## γ-TiCu (P4/nmm, No. 129), (110) plane strained biaxially by -1.5%
EAM (force field) results
remark: without LO-TO splitting
top zone-centre optical mode: 277 cm^-1

## GaAl₂NP₂ (P3m1, No. 156), (0001) plane strained biaxially by -1%
r2SCANh results
calculated lowest direct bandgap: 0.953 eV

## Cd₂HgTe₃ (Cmc2₁, No. 36)
N12 results
atomic volume: 34.9 Å^3/atom

## Al₆P₂AsSb₃ (P3m1, No. 156)
DFT-HSE06 results
calculated lowest direct bandgap: 0.883 eV
hole effective mass (harmonic mean over directions): 0.329 m_e